With HSE, we obtain for a pair made of a lithium atom occupying a gallium lattice site and lithium at an interstitial site (Li$_{Ga}$–Li$_{i}$) in alpha-gallium(III) nitride (charge +1, spin 1, about Cs symmetry, nucleus: Ga with 4 N at 1.91 to 2.00 Å and 1 Li at 2.48 Å, 2.0 Å from the atom with the most spin) (remark: the isotropic part lacks core polarization) an isotropic ⁶⁹Ga hyperfine coupling a of -46.1 MHz and an axial ⁶⁹Ga hyperfine coupling b (A∥ = a + 2b) of 1.56 MHz.
With r2SCAN on HSE06 geometries, we obtain for a pair made of a tin atom occupying a gallium lattice site and a gallium vacancy (SnGa–VGa) in beta-gallia (charge -1, spin 1/2, on the Ga site with 4 O at a mean 1.84 Å and the Ga site with 4 O at a mean 1.84 Å, about Cs symmetry, nucleus: Ga with 4 O at 1.83 to 1.86 Å, 4.28 Å from the atom with the most spin) (remark: this charge is never the stable one; the isotropic part lacks core polarization; in a test radical the isotropic part was over 25% off the all-electron value) an isotropic ⁶⁹Ga hyperfine coupling a of -6.02 MHz and an axial ⁶⁹Ga hyperfine coupling b (A∥ = a + 2b) of 0.32 MHz.